DFT results

Ta₃W₂Al₅ [No. 123] by revTPSS → DOS near EF (about ±0.2 eV) 0.560 states/eV per atom
GaCrP [P-62m], +1.6% uniaxial strain along [1-100], other dimensions held by PBEsol → magnetic moment per atom 0.17 μB per atom